Computed values

Crystal, Symmetry, System, Method, Remark, Result
α-cristobalite SiO₂(101) surface with 4.9 single silanol groups per nm², -, "ordered monolayer of the aminosilane C6H17NSi (O-H* + R-SiMe2(NMe2) → O-SiMe2R* + HNMe2, R = ethyl), grafting density 2.45 molecules/nm², 2 per simulation cell", optB88-vdW on rev-vdW-DF2 geometries, this kind of calculation missed its lab check; such changes were mostly too negative, "surface-dipole contribution to the work function change on coating (vacuum-level step, no band bending) -0.82 eV"
"free-standing HfO₂ slab (parent phase: polar orthorhombic Pca21, orientation: (101), cation layers: 8)", -, "polar along c, each face carrying 3 H₂O per 36 Å² surface cell", r2SCAN+rVV10, not checked against measurements; it may have no barrier to the lower form; only metastable, interlayer relaxation between cation layers 1 and 2 relative to the bulk (numbered from the positive polar surface) -11.9 %; interlayer relaxation between cation layers 2 and 3 relative to the bulk (numbered from the positive polar surface) 3.8 %; interlayer relaxation between cation layers 3 and 4 relative to the bulk (numbered from the positive polar surface) 0.1 %; interlayer relaxation between cation layers 4 and 5 relative to the bulk (numbered from the positive polar surface) 1.4 %; interlayer relaxation between cation layers 5 and 6 relative to the bulk (numbered from the positive polar surface) 1.6 %; interlayer relaxation between cation layers 6 and 7 relative to the bulk (numbered from the positive polar surface) 0.0 %
the gas-phase dissociative electron attachment e⁻ + CF3Cl → CF3 + Cl⁻, -, -, B2GP-PLYP-D3(BJ)//ωB97X-D3(BJ), not checked against measurements, thermodynamic threshold (T = 0 K) 0.04 eV
"Cu₂O(100) with a bridging OH density of 5.6 nm⁻², as a model of the native oxide on Cu", -, "reaction Mo(NtBu)2(NMe2)2 → Mo(NtBu)2(NMe2)* + NMe2* (with further changes of bonds; Mo(NtBu)2(NMe2)2 = bis(tert-butylimido)bis(dimethylamido)molybdenum), 10 Pa gas pressure, 1.43 nm² cell", transition-state theory on rev-vdW-DF2//r2SCAN+rVV10, this method missed its lab check on sticking probabilities; a lower path may exist; with estimated vibrations, "log k (base 10, k in s⁻¹) for the surface reaction from the adsorbed state at 250 °C 0.6"
substitutional Ca_Hf defect at the (010) 180° domain wall of Pca2_1 Hf₀.₅Zr₀.₅O₂, -, "cations ordered in alternating (001) layers, Pbca-type wall reversing the tetragonal pattern but keeping polar-layer registry, q = -2 defect on the (0, 0, 0) site of the paraelectric parent cell, one per 53 Å² of wall, switching path with O going through the cation plane", PBEsol on r2SCAN+rVV10 geometries, not checked against measurements, "domain-wall propagation barrier in the absence of the defect, at equal wall area 0.729 eV"
alpha-GeTe, R3m, "interstitial Mg, with the pure elements as reservoirs", r2SCAN+rVV10 with HSE06 band edges, a lower state may be missing; not checked against measurements, ΔHf (EF = E_VBM + Eg/2) 0.46 eV; thermodynamically stable charge state at EF = E_VBM + Eg/2 2 e
aqueous-phase ligand exchange equilibrium [Cr(H₂O)₆]³⁺ + C₃H₄N₂ ⇄ [Cr(C₃H₄N₂)(H₂O)₅]³⁺ + H₂O, -, "ligand, in any protonation state: imidazole", ωB97M-V/C-PCM//B3LYP-D4 with no outer waters, the same calculation in ωB97M-V/SMD missed its lab check, log10 of the association constant at 25 °C 10.2
the aqueous cleavage of the Si-C bond of SiF3-CH2SiH3 (a cluster model of SiC or SiCO) by acid hydrolysis with H3O⁺, -, "3 further explicit waters, etchant at 1 mol/L, an alternative to the lowest path found, associative path", ωB97M-V/C-PCM//B3LYP-D4, "this method missed its lab check; probably too high, as the hydronium must stay beside the bond", "free energy of activation ΔG_act (25 °C, max. rise from reactants or any prior minimum) 199.6 kJ/mol"
"interstitial Mo in phosphosilicate glass, one P to every eight Si", -, averaged over the lowest-energy site in each cell, DD-PBE0 on r2SCAN geometries, not checked against measurements; the glass is a bond-switching model; an electronic state is unsure; this method may prefer other sites, transition level ε(+/0) measured from the VBM 6.11 eV
HF-assisted reaction of H2O with Si(SiH₃)₃-H (Si cluster model) that breaks the Si–H bond in aqueous solution, -, "associative attack at 1 molar etchant, with 3 more water molecules included explicitly", ωB97M-V/SMD//B3LYP-D4, this method missed its lab check, electronic energy of the reactant complex relative to the isolated reactants -21.9 kJ/mol; electronic energy of TS1 (Si–O bond formation and 2 H transfers) relative to the separated reactants 92.1 kJ/mol; electronic energy ΔE of the addition intermediate referenced to the free reactants 84.0 kJ/mol; electronic energy of TS2 (Si–H bond cleavage and H transfer) relative to separated reactants 84.8 kJ/mol; electronic energy change from the isolated reactants to the product complex -40.6 kJ/mol
bilayer of GaSe-type In2SSe (Se-In-In-S from the bottom) on InSe in AbbA CbbC stacking, -, "anion positions in capital letters, lowest plane first, strained to remove the lattice mismatch", rev-vdW-DF2, not checked against measurements; sensitive to the choice of valence shells, energy relative to AbbA BaaB stacking -6.41 meV per unit cell; interlayer distance between facing atomic planes 2.974 Å
amorphous Ga-Zn mixed oxide with a molar Ga-to-Zn ratio of 5:1, -, "Ga atom (neighbours O at 1.89, 1.90 and 1.99 Å; nearest metal Ga at 2.97 Å; 1.96 Å from the defect) with the most spin in its sphere at an O vacancy holding one H (charge 0; as H on metal; the missing O was bonded to 2 Ga and 1 Zn; nearest metals Ga at 1.9 Å, Ga at 2.0 Å, Zn at 2.3 Å, Ga at 3.2 Å and Ga at 3.3 Å)", HSE06 on r2SCAN geometries, a learned potential made the glass; it may ionize in a larger cell; this form is never the stable one in HSE06, integrated s spin density within the atom's PAW sphere 0.249 electrons; atomic p spin population (PAW sphere) 0.140 electrons; d spin density integrated over the atom's PAW sphere -0.001 electrons